compound & symmetry & functional & result \\
\hline
TiFe$_{3}$Rh$_{4}$ & #123 & r2SCAN & resistivity times mean free path along worst axis 15.1 ×10⁻¹⁶ Ω m²; spin polarisation of current -7 % \\
Ca2CeH8 & Immm & HSE06 & calculated least direct gap 2.11 eV; calculated band gap with spin-orbit coupling 2.03 eV; calculated least direct gap with spin-orbit coupling 2.03 eV \\
Sc$_{6}$Pt$_{5}$In & #65 & r2SCAN & formation energy -1.2 eV per atom \\
Ta$_{3}$B$_{2}$P & #194 & r2SCAN & electrons per atom (filled shells, Ta 5d) 3.9; band centre from the Fermi level (filled shells, Ta 5d) -3.51 eV; electrons per atom (filled shells, B 2p) 2.6; band centre from the Fermi level (filled shells, B 2p) -3.31 eV; electrons per atom (filled shells, P 3p) 3.6; band centre from the Fermi level (filled shells, P 3p) -4.23 eV \\
RaHg4 & I4/mmm & r2SCAN & mean Bader basin volume (Ra) 31.3 Å³; mean Bader basin volume (Hg) 30.0 Å³ \\
SrMgGe & #62 & r2SCAN & energy above hull 11 meV/atom; cohesive energy 3.09 eV/atom; density 3.96 g/cm³ \\
Nb10Ge6S & P-31m & r2SCAN & colour CIELAB (L*) 78; colour CIELAB (a*) 3; colour CIELAB (b*) 5; colour CIELAB (C*) 6 \\
C$_{20}$H$_{13}$ClS & #2 & r2SCAN+rVV10 & volume 11 Å³ per atom \\